First-principles data

Si(111) capped by a monolayer of H, one on each topmost Si, etch step (*Si)3SiI + I(g) → (*Si)2SiI2 + *Si• (I• breaking the Si-Si back bond), 1.15 nm² supercell / RPBE//r²SCAN+rVV10 (remark: not checked against measurements; without the halogen atom's spin-orbit coupling) / adsorption energy E_ads prior to reaction, with negative values for exothermic adsorption: -0.23 eV